DFT results

crystal	symmetry	system	theory	remark	result
PtP2O6F2	P-3	(10-13) surface, ending in F over half a plane of O, P (out of PtP2), half a plane of O, F, O, half a plane of O, PtP (out of PtP2), half a plane of O, F, O, O and 2 O	r2SCAN+rVV10	-	outward displacement of the outermost F atoms relative to the slab centre -0.79 Å
CdTe	-	Na_Cd-Na_Cd pair	HSE06 hybrid DFT	a lower state of Na_Cd–Na_Cd(0) may be missing	charge-state transition level (0/2−) referenced to the VBM 0.61 eV; charge-state transition level (0/2−) under the CBM 0.90 eV
La2SiO5	C2/c	N on O's site, site 8f at 0.12 0.22 0.31	HSE06 hybrid DFT	-	charge-state transition level (+/0) referenced to the VBM 1.27 eV; donor ionization energy (+/0) 5.01 eV; acceptor ionization energy (0/−) 2.18 eV; charge-state transition level (0/−) under the CBM 4.10 eV
α-SrCN2	-	(010) face, terminated by SrCN2 over SrCN2, from the bulk band edges	r2SCAN meta-GGA	-	CBM depth below vacuum 0.53 eV
trigonal Ca2Cu3	P-3m1, #164	-	r2SCAN+rVV10	-	closest Cu–Cu contact distance 2.41 Å; NN Ca–Cu separation 2.81 Å
orthorhombic InAlN2	Pna2_1, #33	(010) face, terminated by N over InAl	r2SCAN meta-GGA	-	ESS − EV (filled surface states) 0.23 eV; azimuthally averaged tensile surface stress -0.6 N/m
trigonal SrMg2Bi2	P-3m1, #164	Li_Sr, in the growth regime where the defect forms most readily	r2SCAN+rVV10 with HSE06 band edges	-	midgap formation energy 0.20 eV
orthorhombic Ba4Ti3O10	Fmm2, #42	(010) face, terminated by BaO over TiO2, from the bulk band edges	HSE06 hybrid DFT	-	valence band maximum below the vacuum level 3.93 eV
tetragonal In2S3	I4_1/amd, #141	(110) face, terminated by half a plane of In3S6 over In	r2SCAN meta-GGA	-	surface energy σ 0.38 J/m²
tetragonal EuCr2As2	I4/mmm, #139	(001) face, terminated by half a plane of Eu over As	r2SCAN meta-GGA	-	surface energy σ 0.81 J/m²
Fe3Si2O8	P21/c	(100) surface, ending in O over FeSiO2	r2SCAN+U	-	outward displacement of the outermost O atoms relative to the slab centre -0.06 Å
monoclinic Sc2GeO5	C2/c, #15	(001) face, terminated by half a plane of O over GeO, Sc, half a plane of O and O, from the bulk band edges	HSE06 hybrid DFT	-	valence band maximum below the vacuum level 8.85 eV
tetragonal Sr2Ca2P2O	I4/mmm, #139	(101) face, terminated by Sr over P, from the bulk band edges	HSE06 hybrid DFT	-	valence band maximum below the vacuum level 2.89 eV
ZnTe	F-43m	Te vacancy	r2SCAN meta-GGA	v_Te can rearrange into a lower defect	charge-state transition level (2+/0) referenced to the VBM 0.77 eV
monoclinic HfO2	-	F_O-Ba_Hf pair	HSE06 hybrid DFT	-	binding energy Eb for (Ba_Hf-F_O)[−] formed from Ba_Hf[2−] + F_O[+] (energy released on pairing) 1.02 eV; binding energy Eb for (Ba_Hf-F_O)[3−] formed from Ba_Hf[2−] + F_O[−] (energy released on pairing) 0.98 eV
4H-SiC	-	C_i-B_C pair	r2SCAN meta-GGA	B_C–C_i(+1) has rearranged away from the named sites	metastable charge-state transition level (+/0) referenced to the VBM 2.45 eV
orthorhombic KCu2NbSe4	Ama2, #40	V_Se, 4b position, fractional coordinates 0.25, 0.29, 0.49	r2SCAN+rVV10 with HSE06 band edges	further charges may be stable	emission bandwidth at room temperature for electron capture by a center of charge +1 0.41 eV
α-SnS	-	F_S, in the growth regime where the defect forms most readily	r2SCAN+rVV10 with HSE06 band edges	further charges may be stable	midgap formation energy 0.85 eV
MgZnSe2	P3m1	Li on Mg's site	r2SCAN+rVV10 with HSE06 band edges	further charges may be stable	unpaired-spin count for q = 0 1; unpaired-spin count for q = -1 0.00
tetragonal Ag2BeSnS4	I-42m, #121	(103) face, terminated by S over Sn, from the bulk band edges	r2SCAN meta-GGA	-	CBM depth below vacuum 4.94 eV
HgBeSe2	Pna21	Be vacancy, in the growth that favours it most	r2SCAN with HSE06 band edges	-	defect formation energy of the -2 charge state for EF at the valence band edge 2.68 eV
tetragonal Ba2YCu3O6	P4/mmm	(101) surface, ending in CuO over Ba	r2SCAN meta-GGA	-	theoretical surface bandgap Eg 0.15 eV
BaIr2In9	P6/mmm	neutral Ir vacancy, Ir-rich	r2SCAN meta-GGA	-	formation energy E_f 1.37 eV
orthorhombic Sr2BN2F	Pnma, #62	V_B	r2SCAN with HSE06 band edges	-	0–0 transition energy for hole capture starting from charge state 0 2.45 eV; structural relaxation energy after a defect of charge 0 captures a hole 0.90 eV; average vibrational quantum for hole capture by a center of charge 0 55 meV; Huang–Rhys factor (lower bound) for hole capture in the 0 charge state 16.2; classical hole capture barrier from the configuration coordinate diagram (initial charge 0) 0.67 eV; Eem (radiative h⁺ capture, initial charge 0) 1.56 eV